Calculated properties

With binary-encounter-Bethe (BEB) theory on Hartree-Fock orbitals with an ωB97M-V threshold, we obtain for gaseous NiCl2 (name: nickel dichloride) (remark: not checked against measurements) a total electron impact ionisation cross-section at 12 eV of 0.00588 Å².

With binary-encounter-Bethe (BEB) theory on G0W0 levels//ωB97X-D3(BJ), we obtain for gaseous YCl3(OH2) (name: aquatrichloroyttrium) (remark: not checked against measurements) a total electron impact ionisation cross-section at 12 eV of 0.324 Å², a total electron impact ionisation cross-section at 15 eV of 3.16 Å², a total electron impact ionisation cross-section at 20 eV of 7.28 Å², a total electron impact ionisation cross-section at 30 eV of 12.5 Å², a total electron impact ionisation cross-section at 50 eV of 16.6 Å² and a total electron impact ionisation cross-section at 70 eV of 17.3 Å².

Calculations on gaseous TiCl3(OH) (name: trichloro(hydroxo)titanium) with binary-encounter-Bethe (BEB) theory on G0W0 levels//ωB97X-D3(BJ) (remark: not checked against measurements) yield a total electron impact ionisation cross-section at 12 eV of 0.0529 Å², a total electron impact ionisation cross-section at 15 eV of 1.91 Å², a total electron impact ionisation cross-section at 20 eV of 5.66 Å², a total electron impact ionisation cross-section at 30 eV of 10.6 Å², a total electron impact ionisation cross-section at 50 eV of 14.5 Å² and a total electron impact ionisation cross-section at 70 eV of 15.4 Å².

Calculations on gaseous NbCl5(AsH3) (name: (arsine)pentachloroniobium) with binary-encounter-Bethe (BEB) theory on G0W0 levels//ωB97X-D3(BJ) (remark: not checked against measurements) yield a total electron impact ionisation cross-section at 12 eV of 0.703 Å², a total electron impact ionisation cross-section at 15 eV of 4.36 Å², a total electron impact ionisation cross-section at 20 eV of 11.4 Å², a total electron impact ionisation cross-section at 30 eV of 20.2 Å², a total electron impact ionisation cross-section at 50 eV of 26.5 Å² and a total electron impact ionisation cross-section at 70 eV of 27.3 Å².

With binary-encounter-Bethe (BEB) theory on G0W0 levels//ωB97X-D3(BJ), we obtain for gaseous TiF4(SMe2) (name: (dimethyl sulfide)tetrafluorotitanium) (remark: not checked against measurements) a total electron impact ionisation cross-section at 12 eV of 0.223 Å², a total electron impact ionisation cross-section at 15 eV of 0.942 Å², a total electron impact ionisation cross-section at 20 eV of 4.23 Å², a total electron impact ionisation cross-section at 30 eV of 9.72 Å², a total electron impact ionisation cross-section at 50 eV of 14.9 Å² and a total electron impact ionisation cross-section at 70 eV of 16.7 Å².

Calculations on gaseous AlClBr2 (name: dibromochloroaluminium) with binary-encounter-Bethe (BEB) theory on G0W0 levels//ωB97X-D3(BJ) (remark: not checked against measurements) yield a total electron impact ionisation cross-section at 12 eV of 0.212 Å², a total electron impact ionisation cross-section at 15 eV of 2.40 Å², a total electron impact ionisation cross-section at 20 eV of 6.21 Å², a total electron impact ionisation cross-section at 30 eV of 10.8 Å², a total electron impact ionisation cross-section at 50 eV of 13.9 Å² and a total electron impact ionisation cross-section at 70 eV of 14.1 Å².

Calculations on gaseous SeO2Cl (name: chlorodioxoselenium) with binary-encounter-Bethe (BEB) theory on G0W0 levels//ωB97X-D3(BJ) (remark: not checked against measurements) yield a total electron impact ionisation cross-section at 12 eV of 0.0204 Å², a total electron impact ionisation cross-section at 15 eV of 0.796 Å², a total electron impact ionisation cross-section at 20 eV of 2.79 Å², a total electron impact ionisation cross-section at 30 eV of 5.82 Å², a total electron impact ionisation cross-section at 50 eV of 8.62 Å² and a total electron impact ionisation cross-section at 70 eV of 9.41 Å².

With binary-encounter-Bethe (BEB) theory on G0W0 levels//ωB97X-D3(BJ), we obtain for gaseous InF2Br (name: bromodifluoroindium) (remark: not checked against measurements) a total electron impact ionisation cross-section at 12 eV of 0.0351 Å², a total electron impact ionisation cross-section at 15 eV of 0.890 Å², a total electron impact ionisation cross-section at 20 eV of 2.94 Å², a total electron impact ionisation cross-section at 30 eV of 5.81 Å², a total electron impact ionisation cross-section at 50 eV of 8.69 Å² and a total electron impact ionisation cross-section at 70 eV of 9.63 Å².